First-principles data

With r2SCAN molecular dynamics, we obtain for one impact of a neutral 25 eV Ar atom on bare amorphous InGaZnO4 (impact along the surface normal, aimed at 0.1 Å from the centre of the broadest gap between the top-lying atoms, b = 1.13 Å relative to O 1.8 Å below the top and b = 1.83 Å relative to Zn 2.4 Å below the top, slab at 0 K) (remark: not checked against measurements; one trajectory, not a mean; a learned potential made the glass) a count of broken slab bonds among the remaining atoms after relaxation of 9 and a number of bonds created between the surviving slab atoms after relaxation of 11. With r2SCAN molecular dynamics, we obtain for one impact of a neutral 25 eV Ne atom on free monolayer of h-BN (incident along the normal, on a line that passes 0.71 Å from B at the top and 0.73 Å from N at the top, slab at 0 K) (remark: not checked against measurements; one trajectory, not a mean) a number of slab bonds that remain broken of 0.00. With r2SCAN molecular dynamics, we obtain for one impact of a neutral 25 eV O atom on clean Ru(0001) (incident perpendicular to a 0 K slab, targeted 0.1 Å from the uppermost Ru atom, undeflected path passing 0.10 Å from a top Ru atom and 1.48 Å from one 2.0 Å below the top) (remark: not checked against measurements; the pseudopotentials make the closest collision's repulsion too high; one trajectory, not a mean) a number of slab bonds that remain broken of 0.00. With r2SCAN molecular dynamics, we obtain for one impact of a neutral 50 eV Ar atom on pristine TiN(100) (θ = 0°, impact point 0.1 Å from the topmost atom, N, trajectory 0.10 Å from top-level N and 0.10 Å from Ti lying 2.2 Å beneath the top, T = 0 K) (remark: not checked against measurements; one trajectory, not a mean) a number of slab bonds that remain broken of 0.00. With r2SCAN molecular dynamics, we obtain for one impact of a neutral 25 eV F atom on freestanding graphene (incident along the normal, aimed at a point 0.1 Å from the highest C atom, on a line that passes 0.10 Å from C at the top and 1.36 Å from C at the top, slab at 0 K) (remark: not checked against measurements; an atom too slow to escape was removed all the same; one trajectory, not a mean) a number of slab bonds that remain broken of 0.00. With r2SCAN molecular dynamics, we obtain for one impact of a neutral 25 eV Ar atom on a-SiO2 surface with 4.1 Si-CH3 moieties per nm² (incident along the normal, on a line that passes 0.98 Å from H 1.2 Å above the top and 1.54 Å from H 1.4 Å above the top, slab at 0 K) (remark: not checked against measurements; a longer run might end differently; one trajectory, not a mean; a learned potential made the glass) a number of slab bonds that remain broken of 0.00. With r2SCAN molecular dynamics, we obtain for one impact of a neutral 25 eV Ar atom on hydroxylated monoclinic HfO2(-111), with 2.3 terminal OH, 2.3 bridging OH and 2.3 H2O per nm² (incident along the normal, aimed at a point 0.1 Å from the highest Hf atom, on a line that passes 1.78 Å from O 1.0 Å below the top and 0.10 Å from Hf 2.1 Å below the top, slab at 0 K) (remark: not checked against measurements; one trajectory, not a mean) a number of slab bonds that remain broken of 0.00.